With PBE0-D3(BJ), we obtain for gaseous Be(NEt2)2 a Be-N bond length (central atom to ligand) of 1.512 Å, an IAO atomic charge at the Be center of 1.54 e and a Q_Bader of the central Be of 1.69 e.